{"formula": "TiSSe", "sg": "#156", "case": "sheet, 2 monolayers", "xc": "LDA", "density of states within about 0.2 eV of the Fermi energy [states/eV per atom]": 0.256}
{"formula": "KFe2As2", "sg": "#139", "case": "(101) slab, slab thickness = 7.1 Å", "xc": "PBEsol", "density of states within about 0.2 eV of the Fermi energy [states/eV per atom]": 0.787, "degree of spin polarisation around E_F [%]": -54.97, "maximum site-projected spin moment [μ_B]": 2.061}
{"formula": "MnFeTe2", "sg": "#164", "case": "(10-10) slab, slab thickness = 10.8 Å", "xc": "LDA", "density of states within about 0.2 eV of the Fermi energy [states/eV per atom]": 1.014, "degree of spin polarisation around E_F [%]": -30.08, "maximum site-projected spin moment [μ_B]": 3.835}
{"formula": "TaNbC2", "sg": "C2/m", "xc": "PBE", "density of states within about 0.2 eV of the Fermi energy [states/eV per atom]": 0.346}
{"formula": "tantalum disilicide", "sg": "#70", "xc": "LDA", "density of states within about 0.2 eV of the Fermi energy [states/eV per atom]": 0.290}
{"formula": "Pd", "sg": "Fm-3m", "case": "(111) surface, 11.2 Å film", "xc": "PBEsol", "density of states within about 0.2 eV of the Fermi energy [states/eV per atom]": 2.205}
{"formula": "Nb3VN4", "sg": "#187", "case": "(11-20) slab, slab thickness = 5.8 Å", "xc": "PBE", "density of states within about 0.2 eV of the Fermi energy [states/eV per atom]": 0.715}
{"formula": "TaVS5", "sg": "#25", "case": "sheet, 2 monolayers", "xc": "optB88-vdW", "density of states within about 0.2 eV of the Fermi energy [states/eV per atom]": 0.286}
{"formula": "CdCrSe2", "sg": "#160", "xc": "WC", "density of states within about 0.2 eV of the Fermi energy [states/eV per atom]": 0.507, "mean carrier speed at the Fermi energy [10⁵ m/s]": 3.091, "degree of spin polarisation around E_F [%]": 100, "maximum site-projected spin moment [μ_B]": 3.973}
{"formula": "Ca2AgSi", "case": "(010) film, thickness t ≈ 8 Å (ordered-cell indices)", "xc": "PBE+rVV10L", "density of states within about 0.2 eV of the Fermi energy [states/eV per atom]": 0.602}
{"formula": "RuFeCTe", "sg": "#31", "case": "sheet, 1-layer slab", "xc": "PBE+D3(BJ)", "density of states within about 0.2 eV of the Fermi energy [states/eV per atom]": 0.818, "degree of spin polarisation around E_F [%]": -27.63, "maximum site-projected spin moment [μ_B]": 1.381}
{"formula": "awaruite (Ni3Fe)", "case": "(111) slab, slab thickness = 4.0 Å", "xc": "PBEsol", "remark": "doubtful", "density of states within about 0.2 eV of the Fermi energy [states/eV per atom]": 1.126, "degree of spin polarisation around E_F [%]": -74.09}
{"formula": "Heusler MnNi2Sb", "sg": "Fm-3m", "xc": "WC", "density of states within about 0.2 eV of the Fermi energy [states/eV per atom]": 0.552, "mean carrier speed at the Fermi energy [10⁵ m/s]": 4.540, "degree of spin polarisation around E_F [%]": -10.64, "maximum site-projected spin moment [μ_B]": 3.456}
{"formula": "Nb3CN2", "sg": "#71", "case": "(001) slab, slab thickness = 9.5 Å", "xc": "LDA (VWN)", "density of states within about 0.2 eV of the Fermi energy [states/eV per atom]": 0.481}
{"formula": "chromium nitride", "sg": "#187", "case": "(11-20) slab, slab thickness = 6.6 Å", "xc": "PBEsol", "remark": "doubtful", "density of states within about 0.2 eV of the Fermi energy [states/eV per atom]": 0.941}
{"formula": "Ta2CS", "case": "(11-20) film, about 8 Å thick (on the ordered crystal's own axes), with B for the outermost C", "xc": "PBE", "density of states within about 0.2 eV of the Fermi energy [states/eV per atom]": 0.577}
{"formula": "CaNiPI", "sg": "#160", "xc": "PBE+D3(BJ)", "density of states within about 0.2 eV of the Fermi energy [states/eV per atom]": 0.809, "degree of spin polarisation around E_F [%]": 4.81, "maximum site-projected spin moment [μ_B]": 0.312}
{"formula": "CeSn3", "case": "(111) film, about 8 Å thick, with La for the outermost Ce", "xc": "LDA", "density of states within about 0.2 eV of the Fermi energy [states/eV per atom]": 0.945, "degree of spin polarisation around E_F [%]": 47.30, "maximum site-projected spin moment [μ_B]": 0.757}
{"formula": "Sn2TeS2Se", "sg": "Cm", "xc": "LDA", "remark": "doubtful", "density of states within about 0.2 eV of the Fermi energy [states/eV per atom]": 0.150}
{"formula": "tin carbide", "sg": "#156", "case": "(11-20) slab, slab thickness = 7.1 Å", "xc": "LDA", "density of states within about 0.2 eV of the Fermi energy [states/eV per atom]": 0.162}
{"formula": "Ag2CuSn", "sg": "P21/m", "case": "(010) surface, 9.1 Å film", "xc": "PBE", "density of states within about 0.2 eV of the Fermi energy [states/eV per atom]": 0.260}
{"formula": "C14 Laves phase BaMg2", "case": "(10-10) slab, slab thickness = 17.0 Å", "xc": "PBEsol", "density of states within about 0.2 eV of the Fermi energy [states/eV per atom]": 0.910}
{"formula": "AuCuIn8", "sg": "#21", "case": "(010) slab, slab thickness = 17.9 Å", "xc": "PBE", "density of states within about 0.2 eV of the Fermi energy [states/eV per atom]": 0.414}
{"formula": "beta-MoB2", "sg": "R-3m", "case": "(11-20) surface, 7.5 Å film", "xc": "LDA", "density of states within about 0.2 eV of the Fermi energy [states/eV per atom]": 0.441}
{"formula": "PdAu4", "sg": "#12", "case": "(001) slab, slab thickness = 6.0 Å", "xc": "revPBE", "density of states within about 0.2 eV of the Fermi energy [states/eV per atom]": 0.342}
{"formula": "MgCo2", "sg": "#194", "case": "(10-10) slab, slab thickness = 12.3 Å", "xc": "PBEsol", "density of states within about 0.2 eV of the Fermi energy [states/eV per atom]": 1.055, "degree of spin polarisation around E_F [%]": -55.21, "maximum site-projected spin moment [μ_B]": 1.588}
{"formula": "MnCu5", "sg": "#10", "case": "(001) slab, slab thickness = 6.3 Å", "xc": "LDA (VWN)", "density of states within about 0.2 eV of the Fermi energy [states/eV per atom]": 0.496, "degree of spin polarisation around E_F [%]": -21.65, "maximum site-projected spin moment [μ_B]": 3.323}
{"formula": "Ti2PBr", "sg": "P-6m2", "case": "(11-20) surface, 8.4 Å film", "xc": "PBE", "density of states within about 0.2 eV of the Fermi energy [states/eV per atom]": 0.782}
{"formula": "rocksalt indium nitride", "sg": "#225", "case": "(001) slab, slab thickness = 14.0 Å", "xc": "PBEsol", "density of states within about 0.2 eV of the Fermi energy [states/eV per atom]": 0.149}
{"formula": "Pt2Si3", "sg": "#194", "case": "(0001) slab, slab thickness = 18.1 Å", "xc": "PBE", "density of states within about 0.2 eV of the Fermi energy [states/eV per atom]": 0.317}
{"formula": "WMoTe4", "sg": "Pmn21", "case": "sheet, 1 layer", "xc": "LDA", "density of states within about 0.2 eV of the Fermi energy [states/eV per atom]": 0.197}
{"formula": "PdNi", "sg": "#166", "case": "(11-20) slab, slab thickness = 5.4 Å", "xc": "PBE", "density of states within about 0.2 eV of the Fermi energy [states/eV per atom]": 1.762, "degree of spin polarisation around E_F [%]": -82.27, "maximum site-projected spin moment [μ_B]": 0.944}